When Ba2MnNiO6 (P4/mmm) is calculated with GGA-PBEsol (remark: doubtful: it includes the strain energy of another functional's geometry), the formation energy is -1.9 eV/atom.
We ran GGA-PBEsol on cubic Sr₂ZrHfO₆ (Fm3̄m, No. 225) and found that its formation energy is -3.4 eV/atom.
We ran PET-OMat-S (machine-learned potential) on monoclinic ZrTi₂NiSi₄ (Pm, No. 6) and found that its formation energy is -0.5 eV/atom.
When tetragonal Ti₆MgAlC₂ (P4/mmm, No. 123) is calculated with GGA-PBEsol, the formation energy is -0.5 eV/atom.
We ran r2SCAN+SOC on trigonal ScGa₂BN₄ (P3m1, No. 156) and found that its formation energy is -0.7 eV/atom.
We ran MACE-MPA-0 (machine-learned potential) on tetragonal Cu₂CdSiSe₄ (I4̄, No. 82) and found that its formation energy is -0.4 eV/atom.
We ran PBE+U on β-Gd₂B₄O₉ and found that its formation energy is -3.3 eV/atom.
When rock-salt niobium monocarbide is calculated with PET-OMAD-S (machine-learned potential), the formation energy is -0.6 eV/atom. Measurements on it find a formation enthalpy of -33.7 kcal/mol, or -0.731 eV/atom (B1, 298 K).